{"compound": "amorphous SiO2 with 4.1 F per nm²", "system": "etch step (*O)2SiF2 + CF2(g) → (*O)SiF2-CF2-*O (CF2 inserting into the Si-O back bond), at a site with one Si that starts bonded to F at 1.56, F at 1.58, O at 1.60 and O at 1.61 Å, whose 1.61 Å bond breaks, 1.45 nm² cell", "method": "transition-state theory on HSE06-D3(BJ)//r2SCAN+rVV10 with a CCSD(T) cluster correction", "remark": "r2SCAN+rVV10 missed its lab check on barriers; one patch of a glass that a learned potential made; one site of one small amorphous model; the surface is metastable, as it has a lower form", "log base 10 of the number of barrier crossings per second per open site from the gas at 25 °C and 1 Torr": -11.8, "log base 10 of the number of barrier crossings per second per open site from the gas at 250 °C and 1 Torr": -6.4, "log base 10 of the number of barrier crossings per second per open site from the gas at 600 °C and 1 Torr": -3.3, "common logarithm of the rate coefficient in s⁻¹ for crossing the barrier from the adsorbed state at 25 °C": -3.7, "common logarithm of the rate coefficient in s⁻¹ for crossing the barrier from the adsorbed state at 250 °C": 2.6}
{"compound": "reactant complex of the gas-phase reaction Ru(C2H5)Cp(CO)2 + Si(OH)(OSiH3)3 → RuCp(OH)(CO)2 + Si(OSiH3)3(CH2CH3)", "system": "singlet; second reactant: a molecular model of a lone silanol; surface modeled: silica", "method": "ωB97M-V//ωB97X-D3(BJ)", "remark": "not checked against measurements", "enthalpy relative to the separated reactants at 298 K [kJ/mol]": -29.1}
{"compound": "gaseous Ru(MeCp)2", "system": "name: bis(methylcyclopentadienyl)ruthenium", "method": "binary-encounter-Bethe (BEB) theory on Hartree-Fock orbitals with an ωB97M-V threshold", "remark": "not checked against measurements; Hartree-Fock's electronic state may differ from DFT's", "50 eV total electron ionisation (EI) cross-section [Å²]": 30.9, "70 eV total electron ionisation (EI) cross-section [Å²]": 32.6, "100 eV total electron ionisation (EI) cross-section [Å²]": 31.8, "200 eV total electron ionisation (EI) cross-section [Å²]": 25.3, "500 eV total electron ionisation (EI) cross-section [Å²]": 14.9, "1000 eV total electron ionisation (EI) cross-section [Å²]": 9.02}
{"compound": "In-Ga-Zn oxide (amorphous, 3:1:1 metal atomic ratio)", "system": "In atom (bonded to 6 O; 3.38 Å from the defect) at interstitial H (charge -1; as a hydroxyl; nearest metals In at 2.4 Å, In at 2.5 Å, In at 2.9 Å, Ga at 2.9 Å and Ga at 3.3 Å)", "method": "HSE06 on r2SCAN geometries", "remark": "such values missed their lab check, which had only other elements; a learned potential made the glass; metals trap two of the electrons, and in HSE06 such forms are almost never as stable as charge +1", "nuclear quadrupole interaction constant C_Q(¹¹⁵In) [MHz]": 192}
{"compound": "LaPdP", "space_group": "P63/mmc", "system": "r2SCAN structure", "method": "LAK + Boltzmann transport with a constant mean free path", "remark": "not checked against measurements", "[ρ(B) − ρ(0)]/ρ(0) (orbital, B ⊥ J, mean of three axes, Bλ = 100 T nm) [%]": 1.1, "[ρ(B) − ρ(0)]/ρ(0) (orbital, B ⊥ J, mean of three axes, Bλ = 1000 T nm) [%]": 86, "longitudinal orbital magnetoresistance Δρ/ρ at Bℓ = 100 T nm, averaged over three axes [%]": 0.030, "longitudinal orbital magnetoresistance Δρ/ρ at Bℓ = 1000 T nm, averaged over three axes [%]": 0.88}
{"compound": "O2 interstitial in amorphous Ga2O3", "system": "at a site beside a void where it rests at charge 0 as a triplet O2 molecule, with O bonded to no metal, and O bonded to no metal", "method": "DD-PBE0", "remark": "a learned potential made the glass; not checked against measurements, and a related check on crystals missed; one site in one model", "(2−/0) defect level below the bottom of the conduction band [eV]": 1.45, "(−/0) defect level below the bottom of the conduction band [eV]": 1.62, "(2−/−) defect level below the bottom of the conduction band [eV]": 1.29}
{"compound": "Ta segregated at the Σ3 (112)[1-10] symmetric tilt grain boundary in fcc Rh", "system": "substituting on the most open Rh site, one solute atom per 0.71 nm²", "method": "DFT (r2SCAN)", "remark": "this method missed its lab check", "E_seg relative to a substitutional site in bulk Rh (negative if bound) [eV]": 0.17}
{"compound": "gas-phase dissociative ionization e⁻ + IrCp(CO)(py) → IrCp(py)⁺ (rearranged) + CO + 2 e⁻", "system": "py: pyridine", "method": "r2SCAN-D4//ωB97X-D3(BJ)", "remark": "not checked against measurements", "thermodynamic energy threshold E_thr at 0 K [eV]": 8.27}
{"compound": "bixbyite In2O3", "space_group": "Ia-3", "system": "interstitial B, in the lowest form on its migration path", "method": "hybrid DFT (HSE06)", "remark": "a rival form or path lies close; not checked against measurements", "minimum principal component of the elastic dipole tensor, charge state +3, Fermi level at the valence band maximum (positive for expansion) [eV]": 14.5, "intermediate principal double-force moment of the defect (elastic dipole, positive = expansive), charge +3, Fermi level at the top of the valence band [eV]": 15.5, "P_max(q = +3, EF = E_VBM), largest eigenvalue of the elastic dipole tensor (positive = expansion) [eV]": 20.0}
{"compound": "B4C", "space_group": "Cm", "system": "Ta_i", "method": "G0W0 from r2SCAN + r2SCAN relaxation energies", "remark": "a lower state may be missing; spin-orbit coupling matters here, and is left out; less sure for a partly filled d or f shell; a charge may not be stable; the host's gap may be too narrow; not converged with the cell's size; not checked against measurements", "(0/+) defect level above the top of the valence band [eV]": 2.40, "(−/0) defect level above the top of the valence band [eV]": 2.48}
{"compound": "O-deficient site (V_O) with added Cl close to the a-HfO2/a-In2O3 interface", "system": "2.4 Å into the amorphous In2O3 from interface 1", "method": "TASK", "remark": "one site in one model; the glass itself may hold the carrier; includes a wider rearrangement of the stack; the same calculation in HSE06 missed its lab check", "ε(+3/+1) − E_VBM, a-In2O3 [eV]": 0.13}
{"compound": "α-Al2O3(0001) (hydroxylated, bridging OH: 15.3 nm⁻²)", "system": "band of the O-H stretch of OH bonded to two Al and Hf (one mode per cell) at the reacting site after the step O-H* + Hf(OMe)4 → O-Hf(OMe)3* + MeOH, 1.4 nm² cell", "method": "r2SCAN+rVV10", "remark": "not checked against measurements; the product may have lower forms", "infrared band strength per cell for out-of-plane polarisation [km/mol]": 3.5}
{"compound": "amorphous In-Ga oxide (In:Ga = 1:5)", "system": "O atom (bonded to 3 Ga; 3.82 Å from the defect) at interstitial H (charge -1; as a hydroxyl; nearest metals Ga at 2.6 Å, Ga at 2.6 Å, In at 2.8 Å, Ga at 3.1 Å and Ga at 3.1 Å)", "method": "LAK on r2SCAN geometries", "remark": "such values missed their lab check; a learned potential made the glass; metals trap two of the electrons, and in HSE06 such forms are almost never as stable as charge +1", "electric quadrupole coupling constant C_Q of the O-17 nucleus [MHz]": 5.05}
{"compound": "polar orthorhombic (Pca2_1) Hf0.5Zr0.5O2, Si on 3.12% of cation sites, uncompensated O vacancies on 3.12% of O sites", "system": "stress-free, one quasi-random Zr16Hf15SiO62 cell, single domain, axis 1 the long one and 3 along the polarization as counted from fluorite", "method": "DFT (PBEsol)", "remark": "not checked against measurements", "elastic constant C44 [GPa]": 80, "elastic constant C55 [GPa]": 85, "elastic constant C66 [GPa]": 108}
{"compound": "amorphous ternary oxide containing indium and gallium in a mole ratio of 2 to 1", "system": "In atom (bonded to 5 O; 3.28 Å from the defect) at interstitial H (charge -1; as a hydroxyl; nearest metals Ga at 2.4 Å, In at 2.7 Å, In at 2.8 Å, In at 2.8 Å and In at 3.2 Å)", "method": "DFT (r2SCAN)", "remark": "such values missed their lab check, which had only other elements; a learned potential made the glass; it may ionize in a larger cell; metals trap two of the electrons, and in HSE06 such forms are almost never as stable as charge +1", "nuclear quadrupole interaction constant C_Q(¹¹⁵In) [MHz]": 258, "quadrupolar asymmetry parameter ηQ": 0.87}
{"compound": "gas-phase reaction In(NEtMe)3 + H2S → In(NEtMe)2(SH) + HNEtMe", "method": "transition-state theory on r2SCAN-D4//ωB97M-V", "remark": "not checked against measurements; the reactants first form a complex; the barrier from the reactants' complex may be much higher", "log10 of the pseudo-first-order rate coefficient (s⁻¹) at 200 °C under 100 Pa of the co-reactant": 6.3, "log10 of the pseudo-first-order rate coefficient (s⁻¹) at 300 °C under 100 Pa of the co-reactant": 5.4, "log10 of the pseudo-first-order rate coefficient (s⁻¹) at 400 °C under 100 Pa of the co-reactant": 4.9}